Q: What does vdW-DF2 give for Pt2S3 (space group R-3m, #166)?
A: The density of states within about 0.2 eV of the Fermi level is 0.222 states/eV per atom.

Q: What does r²SCAN give for KLaRu2O6 (space group P4/mmm, #123)?
A: The density of states within about 0.2 eV of the Fermi level is 0.202 states/eV per atom, the spin polarisation near the Fermi level is -80.60 % and the largest spin moment on one atom is 1.397 μB.

Task: estimate the BLYP result for NaInAs (space group C2/m, #12).
Answer: density of states within about 0.2 eV of the Fermi level 0.080 states/eV per atom

Task: estimate the LDA result for PtZrSe3Te (space group Pm) (+1.5% uniaxial strain along [001]).
Answer: density of states within about 0.2 eV of the Fermi level 0.215 states/eV per atom

Task: estimate the PBEsol result for Mg3Sc2Co2 (space group C2/m, #12) ([001] axis strained uniaxially by -2.4%).
Answer: density of states within about 0.2 eV of the Fermi level 0.693 states/eV per atom, energy relative to the unstrained cell 1.509 meV/atom and uniaxial stress, positive in tension -1.190 GPa

Q: What does mBEEF give for WNb2S4Se2 (space group P3m1, #156) (biaxially strained by +4.5% in the (0001) plane, cell otherwise fixed)?
A: The density of states within about 0.2 eV of the Fermi level is 0.731 states/eV per atom.

Q: What does PBEsol give for Hg2ZnTe3 (space group P-3m1, #164)?
A: The density of states within about 0.2 eV of the Fermi level is 0.487 states/eV per atom.

Q: What does r²SCAN give for HfTiSi4 (space group F222, #22) (+2.4% (001) biaxial strain)?
A: The density of states within about 0.2 eV of the Fermi level is 0.334 states/eV per atom and the mean in-plane stress, positive in tension is 6.525 GPa.

Q: What does r²SCAN give for Nb2GaC MAX phase (space group P63/mmc, #194) ([11-20] axis strained uniaxially by +0.8%)?
A: The density of states within about 0.2 eV of the Fermi level is 0.425 states/eV per atom, the energy relative to the unstrained cell is 0.704 meV/atom and the uniaxial stress, positive in tension is 1.917 GPa.

Q: What does optB86b-vdW give for W3Si2 (space group P4/mbm, #127) (+2% (001) biaxial strain)?
A: The density of states within about 0.2 eV of the Fermi level is 0.539 states/eV per atom.

Q: What does LDA give for SrAuSn2Ge (space group I4mm, #107)?
A: The density of states within about 0.2 eV of the Fermi level is 0.293 states/eV per atom.

Q: What does SCAN give for CdSnSeTe (space group Amm2, #38)?
A: The density of states within about 0.2 eV of the Fermi level is 0.318 states/eV per atom and the mean Fermi velocity is 6.908 10⁵ m/s.